Calculated properties

ferroelectric orthorhombic hafnium oxide, Ta$_\text{Hf}$–Sc$_\text{Hf}$ pair
functional: HSE06
remark: some electrons of Sc_Hf–Ta_Hf(-5) may be the host's own; Sc_Hf–Ta_Hf(-5) may not be converged
net spin moment at charge -5: 1 μ_B